Simulation summary

| crystal | system | theory | remark | mean Si–N ICOHP for added N bonded to 1 Co and 3 Si [eV] | mean ICOBI(N–Si) bond order, added N bonded to 1 Co and 3 Si | mean ICOHP of N–Co pairs for added N bonded to 1 Co and 3 Si [eV] | average N–Co bond order (ICOBI) for added N coordinated to 1 Co and 3 Si |
|---|---|---|---|---|---|---|---|
| initially bare CoSi2(111), ending in a Si-Co-Si trilayer, after adsorbing 0.9 N per nm² | 1.10 nm² cell | r2SCAN+rVV10 | a rebuilt layer, which a real surface needn't reach; from a provisional projection; r2SCAN+rVV10's magnetism here may be an artefact | -5.51 | 0.64 | -3.18 | 0.42 |